First-principles data

- amorphous GeSe2, reaction Ge-Se + NH3 → Ge-NH2 + H-Se of one molecule with one Ge-Se bond, at one 2.37 Å bond picked for a low transition state, with the attacked Ge bonded to 4 Se, and the leaving Se to 2 Ge at an angle of 101° to the bond, with the molecule beside it, before it reacts: r²SCAN+rVV10 (remark: a learned potential made the glass) Bader charge of the attacked Ge 1.14 e, Bader charge of the leaving Se -0.50 e, Bader charge of the molecule's N -1.27 e, Bader charge of the transferred H 0.44 e